formula; symmetry; system; method; remark; result
γ''-NbNi₃; #139; (100) facet, 7.3 Å thick film; PBE; -; "mean NN distance 2.502 Å; slab thickness between the outermost nuclei 5.448 Å; minimum nearest-neighbour distance 2.482 Å"
Au3Bi; Pmmn; (100) surface, 7.0 Å film; PBE; -; "mean NN distance 2.832 Å; slab thickness between the outermost nuclei 5.121 Å; minimum nearest-neighbour distance 2.748 Å"
HfSi; -; (100)-oriented film, thickness ~14 Å, Zr replacing the outermost Hf atoms; PBEsol; -; "mean NN distance 2.550 Å; separation of the outermost nuclei along the surface normal 12.21 Å; nearest-neighbour distance from a substitution site to the rest of the slab 2.606 Å"
monoclinic CoSb₂; -; (001) facet, 5.8 Å thick film; PBEsol; -; "mean NN distance 2.427 Å; slab thickness between the outermost nuclei 3.429 Å; minimum nearest-neighbour distance 2.402 Å"
LuNi₂Sb₂Sc; #160; (11-20) facet, 8.6 Å thick film; PBEsol; -; "mean NN distance 2.544 Å; slab thickness between the outermost nuclei 6.761 Å; minimum nearest-neighbour distance 2.426 Å"
AlAsIn₂P₂; #156; (11-20) facet, 4.2 Å thick film; PBE; -; "mean NN distance 2.438 Å; slab thickness between the outermost nuclei 2.962 Å; minimum nearest-neighbour distance 2.311 Å"
CoGe₂Ni; #31; (010) facet, 10.5 Å thick film; PBEsol; -; "mean NN distance 2.333 Å; slab thickness between the outermost nuclei 9.756 Å; minimum nearest-neighbour distance 2.322 Å"
Li₅Sn₂; #166; (0001) facet, 6.6 Å thick film; PBE; -; "mean NN distance 2.717 Å; slab thickness between the outermost nuclei 5.396 Å; minimum nearest-neighbour distance 2.698 Å"
AgIn; #187; (11-20) facet, 4.9 Å thick film; PBE; -; "mean NN distance 2.872 Å; slab thickness between the outermost nuclei 3.689 Å; minimum nearest-neighbour distance 2.828 Å"
alpha-quartz O₂Si; -; (0001) facet, 11.0 Å thick film; PBE; -; "mean NN distance 1.603 Å; slab thickness between the outermost nuclei 10.28 Å; minimum nearest-neighbour distance 1.527 Å"
AsIn₃PSb; #156; (11-20) facet, 8.7 Å thick film; PBEsol; -; "mean NN distance 2.611 Å; slab thickness between the outermost nuclei 7.687 Å; minimum nearest-neighbour distance 2.516 Å"
RuCo; R-3m; (11-20) surface, 5.2 Å film; PBEsol; not the ground state; "mean NN distance 2.439 Å; slab thickness between the outermost nuclei 3.638 Å; minimum nearest-neighbour distance 2.426 Å"
MnNiSeTe; P3m1; (11-20) surface, 5.8 Å film; PBE; -; "mean NN distance 2.437 Å; slab thickness between the outermost nuclei 5.022 Å; minimum nearest-neighbour distance 2.345 Å"
marcasite-type RuSb₂; #58; (010) facet, 13.3 Å thick film; r²SCAN; -; "mean NN distance 2.605 Å; slab thickness between the outermost nuclei 12.09 Å; minimum nearest-neighbour distance 2.507 Å"
Ba₂N; #166; (11-20) facet, 11.8 Å thick film; r²SCAN; -; "mean NN distance 2.542 Å; slab thickness between the outermost nuclei 10.38 Å; minimum nearest-neighbour distance 2.481 Å"
BiSbSnTe₄; #160; 2D slab, layer count 1; rev-vdW-DF2; -; "mean NN distance 3.090 Å; separation of the outermost nuclei along the surface normal 11.22 Å; length of lattice vector a 4.381 Å"
Se₅Te₃W₄; -; 2D slab; PBEsol; -; "mean NN distance 2.571 Å; separation of the outermost nuclei along the surface normal 3.781 Å; length of lattice vector a 6.706 Å; lattice parameter b 11.59 Å; average bond length from Te to its 3 closest atoms 2.710 Å; average bond length from Se to its 3 closest atoms 2.529 Å"
zincblende AlSb; -; (110) facet, 17.5 Å thick film; PBEsol; -; "mean NN distance 2.656 Å; slab thickness between the outermost nuclei 15.76 Å; minimum nearest-neighbour distance 2.636 Å"
Cd₅S₄Se; #44; (100) facet, 6.2 Å thick film; r²SCAN; -; "mean NN distance 2.503 Å; slab thickness between the outermost nuclei 4.682 Å; minimum nearest-neighbour distance 2.466 Å"
AuCuTe; #63; (010) facet, 8.9 Å thick film; PBEsol; -; "mean NN distance 2.554 Å; slab thickness between the outermost nuclei 8.069 Å; minimum nearest-neighbour distance 2.478 Å"
hcp Rh; P63/mmc; (0001) surface, 4.4 Å film; PBE; -; "mean NN distance 2.642 Å; slab thickness between the outermost nuclei 2.123 Å; minimum nearest-neighbour distance 2.642 Å"
CaBe2Ge2; P4/nmm; (100) surface, 5.9 Å film; LDA; -; "mean NN distance 2.432 Å; slab thickness between the outermost nuclei 4.334 Å; minimum nearest-neighbour distance 2.255 Å"
Al₃NPSb; #8; (010) facet, 7.3 Å thick film; r²SCAN; -; "mean NN distance 2.068 Å; slab thickness between the outermost nuclei 6.853 Å; minimum nearest-neighbour distance 1.796 Å"
wurtzite AsGa; #186; (10-10) facet, 13.8 Å thick film; PBEsol; -; "mean NN distance 2.438 Å; slab thickness between the outermost nuclei 12.11 Å; minimum nearest-neighbour distance 2.376 Å"